First-principles data

Calculations on CdCoO2 in P4/mmm with r2SCAN+SOC yield an electronic DOS in a window of about ±0.2 eV centered on the Fermi energy of 0.224 states/eV per atom, a largest single-site spin moment (m_max) of 2.685 μ_B and a highest atom-resolved orbital moment mL in absolute value of 0.027 μ_B.
Calculations on LiTiRhGe in #216 with PET-OMAD-S (machine-learned potential) yield an E_form of -0.73 eV per atom.
With vdW-DF2, we obtain for VMn2Si in #123 (biaxially strained by +1.5% in the (001) plane) an electronic DOS in a window of about ±0.2 eV centered on the Fermi energy of 0.766 states/eV per atom, an average electron speed at the Fermi level of 2.251 10⁵ m/s, a spin polarization P close to the Fermi level of -72.52 %, a largest single-site spin moment (m_max) of 0.626 μ_B, a magnetocrystalline anisotropy K per atom (K > 0 for an easy axis) of -0.005 meV atom⁻¹ and a magnetocrystalline anisotropy constant K (K > 0 for an easy axis) of -0.067 MJ/m³.
With r²SCAN, we obtain for Nb4C3P in #166 a compression modulus of 260 GPa.
With LDA, we obtain for Cs6OSe2 in #164 (under an applied pressure of 1.5 GPa) an electron effective mass m* of 0.45 m_0.
With GGA-PBEsol, we obtain for Ta5W2 in C2/m (-1% biaxial strain in the (001) plane) a calculated E_gap of 0.00 eV.
With HSE, we obtain for Ca3MgMo4O16 in #5 a calculated minimum direct band gap of 4.207 eV.
With GGA-PBEsol, we obtain for ZrAuCuIn in #216 (remark: doubtful) an average electron speed at the Fermi level of 6.214 10⁵ m/s.
Calculations on Sn2Pb2SeTe3 in C2/m with PET-MAD-S 1.6 (machine-learned potential) yield a volume of 32.5 A^3/atom.
Calculations on Fe5Si2Ge in #139 with PBEsol+DMFT yield a largest lasting magnetic moment of any d shell in the paramagnetic regime of 2.259 μ_B and a largest instantaneous d-electron local moment of 2.537 μ_B.
Calculations on RbKC2O2 in Cmcm (-1.5% uniaxial strain along [010]) with DD-r2SCANH yield a calculated E_gap of 5.20 eV.
With r²SCAN, we obtain for MgCo2BiO6 in #146 (biaxially strained by -3% in the (0001) plane) a unit-cell parameter a of 5.024 Å, a c of 13.46 Å, a ρ_calc of 7.573 g/cm^3, an average nearest-neighbor distance of 1.923 Å, a smallest first-neighbour distance of magnesium of 2.038 Å and a longest Mg–neighbour distance in the first coordination sphere of 2.097 Å.